GGA-PBEsol predicts that an interstitial Ti atom in wurtzite aluminium nitride (space group No. 186) (charge +2, 2 unpaired electrons) has a d(Ti–Al) for the 2 closest Al atoms of 2.35 Å, a longitudinal force constant ΦL(Ti–Al) for the 2 Al atoms nearest to Ti of 10.0 eV/Å², a Ti–Al distance (3rd nearest Al atom) of 2.41 Å, a Ti–Al stretching force constant for the 3rd nearest Al atom of 8.9 eV/Å², an interatomic distance r(Ti–N) to the 6th closest N atom of 2.45 Å and a bond-stretching force constant k between Ti and its 6th closest N atom of -0.5 eV/Å².